* Si vacancy with added 2 H near the interface of Si3N4 on Si(001), z = 3.8 Å into Si, with z = 0 at interface 1: r2SCAN meta-GGA (remark: one site in one model; shallow levels aren't counted) charge state of lowest formation energy with EF at the silicon valence band edge 1 e, equilibrium defect charge for the Fermi level at EC of Si -1 e
* Hf2Rh (space group Fd-3m, #227), DFT-r2SCAN optimised crystal structure: r2SCAN + Boltzmann transport with a constant relaxation time (remark: this method missed its lab check on Hall coefficients for a constant mean free path; the mean Hall coefficient's sign depends on the scattering that is assumed; may not be converged) ordinary RH (295 K, B → 0) 0.599 ×10⁻¹⁰ m³/C
* WO2I* → WO2* + I* on the Si-terminated tetragonal WSi2(112) surface: rev-vdW-DF2 (remark: this method missed its lab check) energy barrier for the surface reaction from the adsorbed initial state 0.16 eV
* a-InGaZnO4 (low density, 4.75 g/cc), H atom (neighbours Zn at 1.55 Å (which has 3 O); nearest O at 2.53 and 2.91 Å) at an O vacancy holding one H (charge -1; as H on metal; the missing O was bonded to 2 In and 1 Zn; nearest metals In at 2.1 Å, In at 2.1 Å, Zn at 2.2 Å, Zn at 2.7 Å and Zn at 3.6 Å): r2SCAN meta-GGA (remark: such values missed their lab check, which had only other elements; a learned potential made the glass; metals trap two of the electrons, and in HSE06 such forms are almost never as stable as charge +1) NQCC C_Q for ²H 0.068 MHz, electric field gradient asymmetry parameter 0.05
* adsorbate-free Rh(111), surface Rh atom (bonded to 9 Rh, and to N of the adsorbate; 0.1 Å above the adsorbate-free surface's top heavy atom; one of 2 alike) beside intact adsorbed SiH(NMe2)3, coverage 1.01 × 10¹⁴ cm⁻²: r2SCAN ΔSCF on r2SCAN+rVV10 geometries (remark: its lab check passed, but had no case like this; partly dissociated, with a bond stretched by over 18%; at best metastable, as a reacted form is lower) Rh 3d5/2 BE (vs. EF, one-point calibration to experiment) 307.22 eV, ΔEB(Rh 3d5/2) relative to the substrate line 0.00 eV, initial-state contribution to the Rh 3d5/2 core-level shift relative to the substrate peak -0.21 eV, final-state (screening) contribution to the Rh 3d5/2 binding energy shift from the substrate line 0.21 eV
* amorphous In-Ga-Zn oxide (In:Ga:Zn = 1:2:1), O atom (neighbours Ga at 1.96 Å (which has 5 O), In at 2.07 Å (5 O), In at 2.12 Å (6 O); 3.97 Å from the defect) at an O vacancy (charge 0; the missing O was bonded to 2 Ga and 1 Zn; nearest metals Zn at 1.6 Å, Ga at 1.6 Å, Ga at 1.6 Å, Ga at 3.1 Å and Ga at 3.3 Å): HSE06 ΔSCF on r2SCAN geometries (remark: not checked against measurements; a learned potential made the glass) O 1s binding energy relative to the average for oxygen in the defect-free film -0.86 eV
* amorphous SiO2 of ordinary density, built by bond switching, one He atom: r2SCAN+rVV10 (remark: this method missed its lab check on average over such films; the glass is a bond-switching model) gas permeation barrier, taken as the maximum insertion energy along the easiest path through the glass with respect to the free gas (median of 5 supercells) 0.09 eV, E_top − E_gas for permeation, ZPE included (highest point of the easiest path through the glass above the free-gas level, 5-cell median) 0.13 eV, median of ETS − E_min for diffusion over 5 cells (TS: highest point of the easiest path through the glass, min: lowest-energy site) 0.13 eV, zero-point-corrected migration barrier (maximum along the most favorable pathway through the glass, referenced to the deepest site, median of 5 simulation cells) 0.15 eV
* adsorbate-free Ir(111), reaction Ru(EtCp)2 → C14H17Ru* + H* (dissociative adsorption), surface supercell of 1.02 nm²: RPBE//r2SCAN+rVV10 (remark: not checked against measurements; other bonds change too) overall reaction energy, from the separated reactants to the product 1.52 eV
* β-Ga2O3 (C2/m) containing Zr_Ga defects at 6.3×10²⁰ cm⁻³ (1.67% of all Ga sites), dopants: neutral and periodic, site neighbors: 6 O, lattice: undoped r2SCAN, SOC: off: TASK on r2SCAN geometries (remark: not checked against measurements) EF relative to the CB edge (undoped host, rigid bands, equal number of added electrons) 0.773 eV, rigid-band DOS at EF of the host at the same n-type carrier concentration 1.4e+21 per eV per cm³
* non-crystalline In-Zn oxide of metal composition In:Zn = 1:2, Zn atom (bonded to 5 O; to 4 O without the defect; 2.77 Å from the defect) at interstitial H (charge -1; as H on metal; nearest metals Zn at 1.6 Å, In at 2.0 Å, Zn at 2.3 Å, Zn at 2.8 Å and In at 3.3 Å): LAK on r2SCAN geometries (remark: such values missed their lab check; a learned potential made the glass; usually not the lowest form at this charge) ⁶⁷Zn quadrupole coupling constant (C_Q) -23.8 MHz
* nickel monoaluminide (space group Pm-3m, #221), Mn diffusion via vacancies, replacing nickel, with a nickel-site vacancy as its partner: optB86b-vdW on r2SCAN geometries m_Mn, lowest-energy state 1.87 μB
* a-In2O3, In atom (bonded to 5 O at 2.06 to 2.34 Å), quenched, defect-free, sample ID 4: HSE06 on r2SCAN geometries (remark: such values missed their lab check, which had only other elements; a learned potential made the glass) nuclear quadrupole interaction constant C_Q(¹¹⁵In) -203 MHz
* monoclinic ZrO2, space group P21/c, with In on 12.5% and Nb on 12.5% of cation sites, fully relaxed, single Zr24In4Nb4O64 SQS: HSE06 on r2SCAN+rVV10 geometries (remark: not checked against measurements) computed electronic band gap (counting any defect levels) 4.40 eV
* aqueous GeH(GeH3)(SiH3)-SiH3 + OH⁻ reaction (Ge–Si cleavage, SiGe cluster model), 3 additional explicit water molecules, 1 M etchant, direct pathway without adduct formation: r2SCAN-D4/SMD//B3LYP-D4 (remark: this method missed its lab check; ωB97M-V's barriers for Ge and SiGe are far above those from measured etch rates) effective activation Gibbs energy at 25 °C (maximum rise above the lowest preceding minimum, reactants included) 133.7 kJ mol⁻¹, log10 of the Eyring rate constant per bond (s⁻¹) at 25 °C and 1 M etchant -10.6
* Si0.5Ge0.5(100)(2×1) with two Cl per dimer (one on each atom), etch step (*Ge)2(*SiCl)GeCl + HCl(g) → (*Ge)2GeCl2 + *SiHCl (HCl breaking the Ge-Si dimer bond), Ge site with initial bond lengths Ge–Cl 2.16 Å, Ge–Ge 2.44 and 2.45 Å, Ge–Si 2.47 Å, cleavage of the 2.47 Å bond, 1.22 nm² surface cell: HSE06-D3(BJ)//r2SCAN+rVV10 (remark: r2SCAN+rVV10 missed its lab check on barriers; one random arrangement of the alloy) activation barrier relative to the adsorbed reactants 1.81 eV, relative TS energy (separated reactants = 0) 1.63 eV, reverse barrier 1.53 eV, overall energy barrier (largest rise from any state to a later one) 1.81 eV
* 4H-silicon carbide, Rh at the Si position, Si_h site, net magnetic moment 1 μB when the charge is 0 and 2 μB when it is -1: DD-r2SCAN (remark: from an extrapolated curve; such barriers missed their lab check, and real ones can be far lower) classical thermal barrier for electron capture from the 1D configuration-coordinate model, starting charge state 0 0.61 eV